Task: estimate the DFT-r2SCAN result for La3TiAs5 (P63/mcm).
Answer: density ρ 6.62 g cm⁻³, ΔE vs. competing phases 23 meV atom⁻¹, cohesive energy E_c 4.87 eV per atom and total density of states (TDOS) at E_F 0.23 per eV per atom

Task: estimate the DFT-r2SCAN result for NaLiO (P-43m).
Answer: density ρ 2.33 g cm⁻³, ΔE vs. competing phases 98 meV atom⁻¹ and cohesive energy E_c 3.40 eV per atom

Task: estimate the DFT-r2SCAN result for Ca3LaFe4O12 (Cm).
Answer: density ρ 5.10 g cm⁻³, ΔE vs. competing phases -2 meV atom⁻¹, cohesive energy E_c 5.55 eV per atom and total density of states (TDOS) at E_F 0.09 per eV per atom

Q: What does DFT-r2SCAN give for ZrCu2 (I4/mmm)?
A: The density ρ is 7.93 g cm⁻³, the cohesive energy E_c is 4.61 eV per atom and the total density of states (TDOS) at E_F is 0.37 per eV per atom.

Task: estimate the DFT-r2SCAN result for Lu2MgSe4 (Fd-3m).
Answer: density ρ 6.10 g cm⁻³, ΔE vs. competing phases -9 meV atom⁻¹ and cohesive energy E_c 4.85 eV per atom

Q: What does DFT-r2SCAN give for Rb2Ag2F5 (P4/mmm)?
A: The density ρ is 4.77 g cm⁻³, the ΔE vs. competing phases is 23 meV atom⁻¹, the cohesive energy E_c is 3.32 eV per atom and the total density of states (TDOS) at E_F is 0.28 per eV per atom.

Q: What does r²SCAN+U give for MoF4 (Cmmm)?
A: The density ρ is 4.99 g cm⁻³.

Q: What does DFT-r2SCAN give for MnTi3N4 (I4/mmm)?
A: The density ρ is 5.57 g cm⁻³, the cohesive energy E_c is 6.15 eV per atom and the total density of states (TDOS) at E_F is 0.391 per eV per atom.

Q: What does DFT-r2SCAN give for inverse spinel copper cobaltite (Imma)?
A: The density ρ is 6.06 g cm⁻³, the ΔE vs. competing phases is 81 meV atom⁻¹ and the cohesive energy E_c is 4.64 eV per atom.

Task: estimate the DFT-r2SCAN result for SrNi12 (I4/mmm).
Answer: density ρ 8.24 g cm⁻³, ΔE vs. competing phases 71 meV atom⁻¹, cohesive energy E_c 4.37 eV per atom and total density of states (TDOS) at E_F 1.26 per eV per atom

Task: estimate the DFT-r2SCAN result for Cu3Ga (Pm-3m).
Answer: density ρ 8.91 g cm⁻³, cohesive energy E_c 3.73 eV per atom and total density of states (TDOS) at E_F 0.28 per eV per atom

Q: What does DFT-r2SCAN give for Pd2PbSn3 (P-4m2)?
A: The density ρ is 9.17 g cm⁻³, the ΔE vs. competing phases is 46 meV atom⁻¹, the cohesive energy E_c is 3.76 eV per atom and the total density of states (TDOS) at E_F is 0.39 per eV per atom.

Q: What does DFT-r2SCAN give for KNaPtC2 (P63mc)?
A: The density ρ is 4.42 g cm⁻³, the ΔE vs. competing phases is 85 meV atom⁻¹ and the cohesive energy E_c is 4.65 eV per atom.

Q: What does r²SCAN+rVV10 give for BiCdO2I (I4mm)?
A: The density ρ is 7.83 g cm⁻³, the ΔE vs. competing phases is 28 meV atom⁻¹ and the cohesive energy E_c is 3.37 eV per atom.

Task: estimate the DFT-r2SCAN result for CaAuAs (P63/mmc).
Answer: density ρ 7.72 g cm⁻³, ΔE vs. competing phases -122 meV atom⁻¹, cohesive energy E_c 3.78 eV per atom and total density of states (TDOS) at E_F 0.03 per eV per atom

Task: estimate the rev-vdW-DF2 result for TlSO3Cl (P21/m).
Answer: density ρ 4.63 g cm⁻³ and ΔE vs. competing phases -6 meV atom⁻¹

Task: estimate the DFT-r2SCAN result for NaAuSc2O4 (P-3m1).
Answer: density ρ 6.12 g cm⁻³, ΔE vs. competing phases 27 meV atom⁻¹ and cohesive energy E_c 5.76 eV per atom

Q: What does DFT-r2SCAN give for spinel NiFe2O4 (Fd-3m)?
A: The density ρ is 5.26 g cm⁻³, the ΔE vs. competing phases is 167 meV atom⁻¹ and the cohesive energy E_c is 5.03 eV per atom.
As measured, it has a density of 5.38 g/cm³ (spinel, X-ray density).

Q: What does r²SCAN+D4 give for C2PN3Cl4 (Cmcm)?
A: The density ρ is 2.04 g cm⁻³ and the ΔE vs. competing phases is 156 meV atom⁻¹.

Q: What does r²SCAN+rVV10 give for YIrSn (P-62m)?
A: The density ρ is 10.62 g cm⁻³, the cohesive energy E_c is 6.06 eV per atom and the total density of states (TDOS) at E_F is 0.642 per eV per atom.

Q: What does r²SCAN+U give for Tl2NiMnCl6 (P4/mmm)?
A: The density ρ is 5.07 g cm⁻³ and the ΔE vs. competing phases is 28 meV atom⁻¹.

Task: estimate the DFT-r2SCAN result for pyrite-type NiSe2 (Pa-3).
Answer: density ρ 6.55 g cm⁻³, ΔE vs. competing phases -40 meV atom⁻¹ and cohesive energy E_c 3.56 eV per atom
Experimentally, it has a density of 6.72 g/cm³ (pyrite, powder, 298 K, pycnometry).

Q: What does r²SCAN+rVV10 give for MgMn3Te4 (I-42m)?
A: The density ρ is 4.87 g cm⁻³, the ΔE vs. competing phases is 52 meV atom⁻¹ and the cohesive energy E_c is 3.41 eV per atom.

Q: What does DFT-PBE give for ZrNiSi (Pnma)?
A: The density ρ is 6.54 g cm⁻³, the ΔE vs. competing phases is -42 meV atom⁻¹, the cohesive energy E_c is 6.09 eV per atom and the total density of states (TDOS) at E_F is 0.19 per eV per atom.